{"formula": "elementary step TaCl* + H* → Ta* + HCl* on Al3Ta(110) with Al termination", "xc": "r²SCAN+rVV10//rev-vdW-DF2", "remark": "this method puts whole depositions too far uphill", "ΔE of reaction with adsorbates at infinite separation [eV]": 2.36}